Formula, Case, Theory, Remark, Result
amorphous InGaZnO4 of low density (5.53 g/cm³), "In atom (bonded to 5 O; 3.07 Å from the defect) at an O vacancy holding one H (charge -1; as H on metal; the missing O was bonded to 3 In and 1 Ga; nearest metals Ga at 2.0 Å, In at 2.2 Å, In at 2.3 Å, In at 2.7 Å and In at 3.0 Å)", LAK on r2SCAN geometries, "such values missed their lab check, which had only other elements; a learned potential made the glass; metals trap two of the electrons, and in HSE06 such forms are almost never as stable as charge +1", ¹¹⁵In nuclear quadrupole coupling constant (C_Q) -292 MHz
hydroxylated α-cristobalite SiO2(101) with 4.9 single silanols per nm², "reaction O-Ru(EtCp)* + H2 → O-RuH* + EtCpH (co-reactant's ligand exchange; following O-H* + Ru(EtCp)(dmpd) → O-Ru(EtCp)* + Hdmpd; the grafted Ru is bonded to one O and one OH of the surface; dmpd = 2,4-dimethylpentadienyl), 1.63 nm² cell", ωB97M-V//r2SCAN+rVV10, r2SCAN+rVV10 missed its lab check on barriers; a higher saddle may lie on the way; a lower path may exist; a spin crossing wasn't calculated; the products lie above the transition state; the reference surface relaxed to a lower form; the saddle covers only part of the step, "surface reaction barrier from the adsorbed reactant, E_act 0.46 eV; ΔE‡ measured from the infinitely separated reactants 0.04 eV; overall energy barrier including desorption (largest rise from any state to a later one) 3.44 eV"
protonolysis reaction SiH2Cl2(g) + (CH3)2NNH2(g) → SiHCl2NHN(CH3)2(g) + H2(g), -, ωB97X-D3(BJ), -, "ΔS‡ (298 K, 1 bar, singlet path, vs. separated reactants) -178.9 J/(mol K); ZPE contribution to ΔH‡ relative to the separated reactants on the singlet surface -7.3 kJ mol⁻¹"
N adatom on Ru(10-10), "1.4 N atoms/nm², most stable site", rev-vdW-DF2, -, signed vertical distance of N above the clean slab's top atoms 0.90 Å; distance between N and the closest Ru atom 1.91 Å; Bader charge on N -0.81 e
isolated Y⁰–Bi⁰ atom pair, "lowest electronic state found, head-on collision, by centre-of-mass energy", scalar-relativistic LDA, "not checked against measurements; lacks spin-orbit coupling, which matters here", closest-approach distance at 1 eV 2.091 Å; closest-approach distance at 3 eV 2.009 Å; closest-approach distance at 10 eV 1.827 Å; closest-approach distance at 30 eV 1.579 Å; closest-approach distance at 100 eV 1.269 Å
amorphous In-Ga-Zn oxide (In:Ga:Zn = 2:1:3), "Ga atom (neighbours O at 1.83, 1.88 and 1.88 Å; H at 1.58 Å; nearest metal Zn at 2.89 Å; 1.58 Å from the defect) at an O vacancy holding one H (charge +1; as H on metal; the missing O was bonded to 1 In, 2 Ga and 1 Zn; nearest metals Ga at 1.8 Å, Zn at 2.0 Å, Ga at 2.3 Å, In at 2.6 Å and In at 3.3 Å)", r2SCAN ΔSCF, "not checked against measurements; a learned potential made the glass; without the cell's charged background, about 0.2 eV higher per unit of positive charge", Ga 2p BE shift vs. mean Ga BE of the defect-free film 0.08 eV
uncovered (111) face of CoSi2 with a terminal silicon–cobalt–silicon trilayer, "surface Si atom (bonded to 3 Co, and to C of the adsorbate; 0.2 Å above the adsorbate-free surface's top heavy atom) beside intact adsorbed CF, coverage 0.91 per nm²", r2SCAN+rVV10, "at best metastable, as a reacted form is lower; a bond of the surface opens", minimum Si–Co bond length 2.34 Å; longest Si–Co bond length 2.38 Å; substrate–adsorbate bond distance d(Si–C) 2.01 Å
adsorbate-free W(110), "surface W atom (bonded to 10 W, and to O and C of the adsorbate; 0.1 Å above the adsorbate-free surface's top heavy atom; one of 2 alike) beside reacted Mo(CO)6 (split into C5MoO5 (on W) and CO (on W)), coverage 0.88 per nm²", r2SCAN+rVV10, other products may be lower, minimum bond distance r_min(W–W) 2.74 Å; longest W-W bond distance 3.19 Å; substrate–adsorbate bond distance d(W–O) 2.04 Å; substrate–adsorbate bond distance d(W–C) 2.19 Å